hybrid DFT (HSE06) run on TiIn2O5 [No. 62] finished: computed direct band gap = 3.77 eV, computed energy gap including spin-orbit interaction = 3.74 eV, calculated density = 6.28 g/cc, energy relative to competing phases = 9 meV per atom; vs expt.: density = 6280 kg/m³
r2SCANh run on DyO2H2Br [No. 11] (remark: 4f levels left out) finished: computed direct band gap = 5.15 eV, computed energy gap including spin-orbit interaction = 5.01 eV
r2SCAN+rVV10 run on Mg2SiSe4 [Pnma] finished: lattice thermal conductivity along the most conductive direction at 300 K (BTE, r2SCAN) = 4.57 W/m-K
hybrid DFT (HSE06) run on LiTlSnO4 [Pmc21] finished: computed band gap = 2.41 eV